Computed values

compound & space group & system & functional & remark & result \\
\hline
orthorhombic WMo & Cmme & at 12 GPa & vdW-DF-cx & without LO-TO splitting & maximum zone-center phonon frequency (no LO-TO splitting) 279 cm^-1 \\
orthorhombic AuHO & Aem2 & biaxially strained by -1.6% in the (100) plane & PBE+D3(BJ) & - & unit-cell parameter c 5.599 angstrom; mass density 9.540 g cm⁻³; average nearest-neighbour interatomic distance 1.363 angstrom; minimum distance from H to its nearest neighbors 0.988 angstrom; longest H bond length in the first coordination shell 0.988 angstrom \\